Simulation summary

solid Mn(C7H11)(CO)3 (C7H11 has SMILES C=C(C)[CH-]C(=C)C), molecular crystal, space group P21/m, 2 formula units per primitive cell; rev-vdW-DF2 (remark: this method missed its lab check on differences between like compounds; probably too high, as the crystal has no thermal expansion or disorder); S_gas − S_solid at 298 K and 1 bar: 204 J/(mol K)
the gas-phase oxidative addition Mo(EtCp)2 + HI → MoH(EtCp)2I; r²SCAN-D4//ωB97X-D3(BJ) (remark: the same calculation in ωB97M-V missed its lab check on transition metals' reaction enthalpies); enthalpy of reaction at 298 K: -197.3 kJ mol⁻¹